With r2SCAN, we obtain for Ca2MnCdSb2F2 (P-4m2) a largest local moment of 4.16 μ_B, a magnetisation μ_0M of 0.00 T and an E(lowest non-FM order) − E(FM) of -169 meV per magnetic atom.
Calculations on ThMnRh2 (Fm-3m, cubic) with r2SCAN yield a largest local moment of 4.28 μ_B, a magnetisation μ_0M of 0.73 T, a modulus of the electron spin polarization P(E_F) of 33 % and an E(lowest non-FM order) − E(FM) of 42 meV per magnetic atom.
With r2SCAN, we obtain for HfCoSn (P-62m, hexagonal) a largest local moment of 1.24 μ_B, a magnetisation μ_0M of 0.00 T, a modulus of the electron spin polarization P(E_F) of 0.0 % and an E(lowest non-FM order) − E(FM) of -73 meV per magnetic atom.
Calculations on Li11V2O4F9 (R-3m, rhombohedral) with r2SCAN+U (remark: the magnetic order is undecided) yield a largest local moment of 1.45 μ_B and a magnetisation μ_0M of 0.00 T.
With r2SCAN, we obtain for Li2VO3 (C2/m, monoclinic) a largest local moment of 0.75 μ_B, a magnetisation μ_0M of 0.00 T and an E(lowest non-FM order) − E(FM) of -17 meV per magnetic atom.
Calculations on KNi2Te2 (I4/mmm, tetragonal) with r2SCAN (remark: the magnetic order is undecided) yield a largest local moment of 0.66 μ_B, a magnetisation μ_0M of 0.00 T, a modulus of the electron spin polarization P(E_F) of 0.0 % and an E(lowest non-FM order) − E(FM) of -1 meV per magnetic atom.
With PBE, we obtain for Ba2CuN2 (I4/mmm, tetragonal) a largest local moment of 0.24 μ_B, a magnetisation μ_0M of 0.10 T, a modulus of the electron spin polarization P(E_F) of 16 % and an E(lowest non-FM order) − E(FM) of 2 meV per magnetic atom.
Calculations on ordered Ta0.5Nb0.5S2 (P-6m2, hexagonal) with r2SCAN+rVV10 (remark: the magnetic order is undecided) yield a largest local moment of 0.44 μ_B and a modulus of the electron spin polarization P(E_F) of 59 %.
With r2SCAN, we obtain for AuCrSe4 (P2/m) a largest local moment of 2.92 μ_B, a magnetisation μ_0M of 0.00 T and an E(lowest non-FM order) − E(FM) of -25 meV per magnetic atom.
Calculations on MnFeN2 (P4/mmm, tetragonal) with r2SCAN (remark: the magnetic order is undecided) yield a largest local moment of 3.30 μ_B, a magnetisation μ_0M of 0.01 T, a modulus of the electron spin polarization P(E_F) of 56 % and an E(lowest non-FM order) − E(FM) of -70 meV per magnetic atom.
With r2SCAN, we obtain for KNi3InS2 (R-3m, rhombohedral) a largest local moment of 0.30 μ_B, a magnetisation μ_0M of 0.00 T, a modulus of the electron spin polarization P(E_F) of 29 % and an E(lowest non-FM order) − E(FM) of 8.8 meV per magnetic atom.
With r2SCAN+U, we obtain for NiMnPo2O6 (R3, rhombohedral) a largest local moment of 4.11 μ_B, a magnetisation μ_0M of 0.26 T and an E(lowest non-FM order) − E(FM) of -41 meV per magnetic atom.
With r2SCAN, we obtain for Fe2RuIr (I4/mmm, tetragonal) a largest local moment of 3.29 μ_B, a magnetisation μ_0M of 0.00 T, a modulus of the electron spin polarization P(E_F) of 0.0 % and an E(lowest non-FM order) − E(FM) of -43 meV per magnetic atom.
Calculations on LuY3ZrIn3 (P-6c2, hexagonal) with r2SCAN yield a largest local moment of 0.44 μ_B, a magnetisation μ_0M of 0.02 T, a modulus of the electron spin polarization P(E_F) of 6 % and an E(lowest non-FM order) − E(FM) of 4.3 meV per magnetic atom.
With r2SCAN+U, we obtain for NiSiF6 (R-3, rhombohedral) (remark: the magnetic order is undecided) a largest local moment of 1.78 μ_B, a magnetisation μ_0M of 0.27 T and an E(lowest non-FM order) − E(FM) of 0.0 meV per magnetic atom.
With r2SCAN+U, we obtain for LiVPO4 (Pnma, orthorhombic) a largest local moment of 2.28 μ_B, a magnetisation μ_0M of 0.00 T and an E(lowest non-FM order) − E(FM) of -4 meV per magnetic atom.